Calculated properties

crystal & symmetry & system & functional & result \\
\hline
rock-salt InN & Fm-3m & (001) facet, 9.4 Å film & MACE-MPA-0 (machine-learned potential) & surface energy σ 0.74 J m-2 \\
Na2Se & I4/mmm & - & SevenNet-l3i5+D3(BJ) (machine-learned potential) & arithmetic mean of the Voigt and Reuss shear moduli 15.87 GPa; Young's modulus (Voigt–Reuss–Hill average) 40.35 GPa; C11 49.33 GPa; C12 19.42 GPa; C44 16.50 GPa \\
MoGeSi & I4mm & - & GGA-PBEsol & cell volume per atom 14.1 A^3/atom \\
CdI2-type MgI2 & - & sheet, 2 layers & PBE+D3(BJ) & theoretical smallest direct gap 3.947 eV \\
BP & I-4m2 & neutral P vacancy, under +1.6% of biaxial strain in the (001) plane, 32-atom cell & GGA-PBE & mean outward NN displacement Δr around the defect 0.182 angstrom; maximum host-atom displacement 0.183 angstrom \\
In3PAsSb & Imm2 & (010) surface, 8.7 Å film & GGA-PBEsol & ionisation energy 4.71 eV \\
SnPtS4 & P2/m & sheet, 2 layers & WC & ionisation energy 6.01 eV \\
Te & P3121 & As substituting for Te, 1 in 27 & GGA-PBE & average distance from the impurity site to the 2 nearest atoms 2.743 angstrom \\